Cs₂NbSbW₂O₁₂ (No. 12)
functional: DFT (PBE)
remark: doubtful: it includes the strain energy of another functional's geometry
energy of mixing from CsSbWO6 and CsNbWO6 in the Imma structure: -3.149 meV/atom